r²SCAN run on Si(111), with one CH3 on each top Si atom, recoil ejection of Si(CH3) from the surface, recoil group: whole Si(CH3), direction: outward normal, Si-Si bonds to surface: 3, depth of group's Si below highest atom: 2.30 Å, cell: 1.15 nm², temperature: 0 K (remark: on a coarse k-mesh that may miss the band edges) finished: computed bandgap (Eg) of the slab model before recoil momentum is imparted = 1.42 eV
r²SCAN run on dimerized Si0.5Ge0.5(100) (2×1) with one H adsorbed on every dimer atom, recoil ejection of SiH from the surface, entire SiH fragment knocked perpendicularly away from the surface, initially held by 3 Si–Ge bonds with its Si atom 1.47 Å lower than the highest atom, lateral cell area 1.22 nm², 0 K (remark: on a coarse k-mesh that may miss the band edges) finished: computed bandgap (Eg) of the slab model before recoil momentum is imparted = 1.71 eV